Calculations on Hg5S3SeTe (R3m) (cell parameters taken from Cd5S3SeTe) with PBEsol yield a min. optical phonon freq. at Γ (imag. as negative) of 12.88 cm⁻¹.